Simulation summary

According to r²SCAN+rVV10, hexagonal BaNaSb (space group P6_3/mmc) has a magnetic moment of 0.0 μ_B/atom. According to r²SCAN+rVV10, La3AsO4(AsO4)(N3) (space group P1) has a magnetic moment of 0.0 μ_B/atom. According to r2SCAN meta-GGA, rhombohedral O6SbSr2Tl (space group R-3) has a magnetic moment of 0.0 μ_B/atom. At the r²SCAN+rVV10 level, cubic Br2H4InN (space group F-43m) shows a magnetic moment of 0.0 μ_B/atom. At the r2SCAN meta-GGA level, orthorhombic CN2Sn (space group Pna2_1) shows a magnetic moment of 0.0 μ_B/atom. At the r2SCAN meta-GGA level, ZrSiO (space group P4/nmm) shows a magnetic moment of 0.0 μ_B/atom. According to r²SCAN+rVV10, trigonal Ag2Br6Ce (space group P-31m) has a magnetic moment of 0.0 μ_B/atom. According to r2SCAN meta-GGA, hexagonal CdO4Rb6 (space group P6_3mc) has a magnetic moment of 0.0 μ_B/atom. According to r²SCAN+rVV10, tetragonal AgGe2SbTe4 (space group P4/mmm) has a magnetic moment of 0.0 μ_B/atom. According to r2SCAN meta-GGA, cubic FeIr6Sc (space group Fm-3m) has a magnetic moment of 0.0 μ_B/atom. According to r2SCAN meta-GGA, Rh4Ir3P4 (space group P-6m2) has a magnetic moment of 0.0 μ_B/atom. According to r2SCAN meta-GGA, tetragonal Eu3O5Si (space group P4/ncc) has a magnetic moment of 2.3 μ_B/atom. When it is measured, the saturation moment per atom is 2.23 μB (0 K). At the r²SCAN+rVV10 level, rhombohedral Bi2PbPt3 (space group R-3m) shows a magnetic moment of 0.0 μ_B/atom. At the r2SCAN meta-GGA level, orthorhombic CsGeLuO4 (space group Pna2_1) shows a magnetic moment of 0.0 μ_B/atom. At the r2SCAN meta-GGA level, cubic Cu2HgTi (space group Fm-3m) shows a magnetic moment of 0.0 μ_B/atom. At the r²SCAN+rVV10 level, hexagonal Ba3FeN3 (space group P6_3/m) shows a magnetic moment of 0.0 μ_B/atom. At the r2SCAN meta-GGA level, tetragonal Al3CuLa (space group I4mm) shows a magnetic moment of 0.0 μ_B/atom. According to GGA-PBEsol, cubic S2ScY (space group Fd-3m) has a magnetic moment of 0.0 μ_B/atom. According to HSE06+D3, YBr3 (space group R-3) has a magnetic moment of 0.0 μ_B/atom. At the r²SCAN+rVV10 level, ZnC2N4H2 (space group P21/c) shows a magnetic moment of 0.0 μ_B/atom. At the r2SCAN meta-GGA level, rhombohedral BiLi2Pd2 (space group R-3m) shows a magnetic moment of 0.0 μ_B/atom. At the r2SCAN meta-GGA level, orthorhombic H3LiNi (space group Cmmm) shows a magnetic moment of 0.0 μ_B/atom. According to r2SCAN meta-GGA, monoclinic GeLi2O5Si (space group Cm) has a magnetic moment of 0.0 μ_B/atom. At the GGA-PBE level, cubic Pb2Pd (space group Fm-3m) shows a magnetic moment of 0.0 μ_B/atom.